First-principles data

With DFT-r2SCAN, we obtain for a Zn atom (bonded to 4 O; 3.39 Å from the defect) at an O vacancy holding one H (charge +1; as H on metal; the missing O was bonded to 2 Ga and 1 Zn; nearest metals Ga at 1.6 Å, Zn at 1.9 Å, Ga at 2.1 Å, Zn at 3.4 Å and Zn at 3.7 Å) in amorphous Ga-Zn oxide (Ga:Zn = 2:1) (remark: not checked against measurements; a learned potential made the glass; without the cell's charged background, about 0.2 eV higher per unit of positive charge; with the core hole its sign may differ) an initial-state Zn 1s core-level binding energy shift relative to the Zn average in the defect-free film of -0.12 eV and a ΔE_B(Zn 1s, initial state) with respect to the same site in the defect-free cell of -0.15 eV.
Calculations on a single Bi adatom at an A step (with a square microfacet) of Rh(111) with transition-state theory on PBEsol (remark: the same calculation in r2SCAN+rVV10 missed its lab check on barriers) yield a hopping rate per path along the step edge, at its foot, at 25 °C of 62000 s⁻¹, a hopping rate per path along the step edge, at its foot, at 100 °C of 2e+06 s⁻¹, a hopping rate per path along the step edge, at its foot, at 250 °C of 1e+08 s⁻¹ and a hopping rate per path along the step edge, at its foot, at 400 °C of 9.4e+08 s⁻¹.